Q: What does r²SCAN on HSE06 geometries give for B on Al's site next to Sc on Al's site in wurtzite AlN (P63mc) (charge +1, spin 1/2, about Cs symmetry, nucleus: N with 4 Al at 1.87 to 1.90 Å, 2.91 Å from the atom with the most spin, mean of 2 alike)?
A: The quadrupole coupling eQVzz/h of ¹⁴N is 0.17 MHz and the net spin on the atom (in its Voronoi cell) is 0.047 electrons.